- GaAs, Ga antisite on the As site, charge -2, atom: As with 4 Ga at 2.43 to 2.49 Å, 4.0 Å from the defect: PBEsol ΔSCF on r2SCAN geometries (remark: such values missed their lab check; one k-point can split like atoms by about 0.3 eV) As 3d BE shift vs. pristine crystal -0.52 eV